Computed values

| formula | space group | system | theory | remark | result |
|---|---|---|---|---|---|
| bare Nb(110) | - | ordered monolayer of the phosphonic acid C18H39O3P (R-PO(OH)2 → RPO3H* + ½ H2, R = octadecyl) | r2SCAN+rVV10 on rev-vdW-DF2 geometries | not checked against measurements; a small difference, which magnifies errors | reaction energy per additional molecule as coverage goes from 3.72 to 4.34 nm⁻² (negative if favourable) -4.2 eV; reaction energy per additional molecule as coverage goes from 4.34 to 5.21 nm⁻² (negative if favourable) -4.8 eV |
| a-InGaO (In:Ga = 1:5) | - | O atom (bonded to 1 In and 2 Ga at 1.86 to 2.15 Å), defect-free, quenched sample 7 | HSE06 on r2SCAN geometries | such values missed their lab check; a learned potential made the glass | ¹⁷O C_Q 6.40 MHz |
| NH-precovered Mo(110) (12.5 NH per nm²) with adsorbed H2 | - | 1.12 nm² cell | RPBE//rev-vdW-DF2 | the same calculation in rev-vdW-DF2 missed its lab check on clean surfaces | adsorption energy, with more negative values meaning stronger binding 0.01 eV |
| Ni2Si | No. 62 | Rh solute, rich limits set by the pure elements or spontaneous vacancies, ignoring other compounds | optB86b-vdW on r2SCAN geometries | the same calculation in r2SCAN missed its lab check | activation energy for Ni-vacancy-mediated diffusion at equilibrium under Ni-rich conditions, referenced to the most stable site 2.26 eV; activation energy for Ni-vacancy-mediated diffusion at equilibrium under Si-rich conditions, referenced to the most stable site 1.46 eV |
| non-crystalline CaMgSi2O6 | - | reaction Ca-O + H2 → Ca-H + H-O of one molecule with one Ca-O bond, at one 2.47 Å bond picked as typical, with the attacked Ca bonded to 5 O, and the leaving O to 1 Si, 2 Mg and 1 Ca at angles of 92°, 97° and 117° to the bond | PBE0-D3(BJ) on r2SCAN+rVV10 geometries | barely checked against measurements; a learned potential made the glass; other bonds change too; probably about 0.2 eV too low, to judge by coupled cluster on molecules; the search is unsure in glasses with a metal; includes a lasting rearrangement of the glass | ETS (vs. free gas + empty glass) 2.61 eV |
| a-In–Ga–Zn–O with cation ratio In:Ga:Zn = 4:1:1 | - | O atom (neighbours Ga at 1.88 Å (which has 4 O), Ga at 1.98 Å (4 O), Zn at 2.10 Å (4 O), In at 2.18 Å (5 O); 2.41 Å from the defect) at an O vacancy holding one H (charge +1; as H on metal; the missing O was bonded to 2 In, 1 Ga and 1 Zn; nearest metals Ga at 1.6 Å, Zn at 2.1 Å, In at 2.4 Å, In at 2.5 Å and Ga at 3.2 Å) | LAK ΔSCF on r2SCAN geometries | not checked against measurements; a learned potential made the glass; without the cell's charged background, about 0.2 eV higher per unit of positive charge | O 1s core-level shift (CLS) from the mean O binding energy in the pristine film 1.22 eV |
| MgO | Fm-3m | recoiling O atom, bonded to 6 Mg, 184-atom cell at 0 K, kicked about 3° off [211], 33° from pointing at a bonded neighbour, on a line that passes 1.1 Å from the Mg atom 1.8 Å ahead | r2SCAN molecular dynamics | this method missed its lab check in oxides; from the kinematics of one head-on collision with a free atom | threshold H ion energy for any lasting displacement damage 184 eV; threshold He ion energy for any lasting displacement damage 64.0 eV; threshold B ion energy for any lasting displacement damage 42.6 eV; threshold F ion energy for any lasting displacement damage 41.3 eV; threshold Ar ion energy for any lasting displacement damage 50.2 eV; threshold As ion energy for any lasting displacement damage 70.7 eV |
| 3C-SiC | No. 216 | Sn atom occupying a C lattice site, charge +3, 3 unpaired electrons, no free-carrier scattering | HSE06 (partly with r2SCAN force constants) + T-matrix and Boltzmann transport | the same calculation in r2SCAN missed its lab check on dopants that give free carriers; the defect's scattering is probably a little low; leaves out scattering by the defect's spin or reorientation; may not be converged in the phonon mesh; from a small supercell, whose images affect the defect strongly | defect density required to reduce the lattice thermal conductivity by 10% at 300 K 2.6e+18 cm^-3; defect density required to reduce the lattice thermal conductivity by 50% at 300 K 3.8e+19 cm^-3 |
| bilayer of SnSSe (S-Sn-Se from the bottom) on SnSSe (Se-Sn-S from the bottom) in AcB CbA stacking | - | sites lettered from the bottom, anions in capitals | optB86b-vdW | not checked against measurements | ω_shear (rigid layers) 14.8 1/cm; interlayer breathing mode of rigid layers 28.7 1/cm |
| initially bare cubic TaN(100), after replacing 10.4 N per nm² by 2 O each | - | reaction N(surface) + O2(g) → 2 O(surface) + 1/2 N2(g), 0.77 nm² cell | RPBE//r2SCAN+rVV10 | not checked against measurements; a rebuilt layer, which a real surface needn't reach; r2SCAN+rVV10's magnetism here may be an artefact; the slab may be too thin; the starting surface has a lower form | coverage-averaged reaction energy, 0 → this coverage -6.22 eV |
| orthorhombic antipolar Hf0.5Zr0.5O2 (space group No. 61, Pbca) containing erbium on 6.25% of its cation sites and charge-balancing oxygen vacancies on 1.56% of its O sites | - | clamped to the polar phase's (111) plane at -2% biaxial strain, in its own lowest orientation, one quasi-random Hf15Zr15Er2O63 cell | r2SCAN+rVV10 | not checked against measurements | shortest edge length of the pseudo-cubic unit cell 4.992 angstrom; pseudocubic lattice parameter bpc, with apc ≤ bpc ≤ cpc 5.058 angstrom; maximum pseudocubic lattice parameter 5.212 angstrom |
| alpha-cristobalite SiO2 (101) surface carrying 4.9 × 10¹⁴ single silanols/cm² | - | band of the O-H stretch of weakly hydrogen-bonded OH bonded to Si (the lower in wavenumber of 2 such; one mode per cell) at the reacting site after the step O-Ru(C5H5)* + H2O + H2O → O-Ru(OH)* + CpH + H2O (earlier: RuCp2 binds at O-H and loses Cp as CpH), 1.6 nm² cell | rev-vdW-DF2 | not checked against measurements; the product may have lower forms | IR band intensity per simulation cell (electric field along the surface normal) 0.3 km/mol |